[AM05] simple cubic Si, +2.25% (001) biaxial strain, out-of-plane dimension fixed: density of states within about 0.2 eV of the Fermi level = 0.432 states/eV per atom, mean Fermi velocity = 13.10 10⁵ m/s
[r2SCAN meta-GGA] Y2AuCd (space group Fm-3m): density of states within about 0.2 eV of the Fermi level = 0.625 states/eV per atom, mean Fermi velocity = 4.932 10⁵ m/s
[GGA-PBEsol] Co5CuAl4 (space group P4/mmm): density of states within about 0.2 eV of the Fermi level = 0.674 states/eV per atom, spin polarisation near the Fermi level = -38.06 %, shear modulus (Hill average) = 116.7 GPa, Young's modulus (Hill average) = 292.0 GPa, elastic constant C11 = 297.7 GPa, elastic constant C12 = 142.3 GPa
[GGA-PBEsol] Sc₄RhCo₂Hg (space group R3̄m): density of states within about 0.2 eV of the Fermi level = 0.639 states/eV per atom, spin polarisation near the Fermi level = -4.40 %, largest spin moment on one atom = 0.419 μB
[DFT-LDA] Mn₇Pb (space group Fm3̄m), constrained to the Mn₇Ge lattice: density of states within about 0.2 eV of the Fermi level = 1.998 states/eV per atom, spin polarisation near the Fermi level = 6.71 %, largest spin moment on one atom = 2.317 μB
[r2SCAN meta-GGA] Ir4AuSn5 (space group P4/mmm), on the lattice of Co4AuSn5 (remark: doubtful): density of states within about 0.2 eV of the Fermi level = 0.609 states/eV per atom
[v2-sregTM] Mo7Al (space group Fm-3m) (remark: doubtful): density of states within about 0.2 eV of the Fermi level = 0.997 states/eV per atom
[r2SCAN meta-GGA] Nb₄W₂CoNi (space group R3̄m), under biaxial strain of +2% in the (0001) plane: density of states within about 0.2 eV of the Fermi level = 0.808 states/eV per atom, spin polarisation near the Fermi level = 2.96 %, largest spin moment on one atom = 1.678 μB, energy relative to the unstrained cell = 10.32 meV/atom, mean in-plane stress, positive in tension = 5.654 GPa